{"compound": "tetragonal Ti2Rh", "space_group": "I4/mmm, No. 139", "method": "DFT (PBEsol)", "formation energy [eV/atom]": -0.63}
{"compound": "tetragonal HfMn3P2", "space_group": "I4mm, No. 107", "method": "AM05", "formation energy [eV/atom]": -0.73}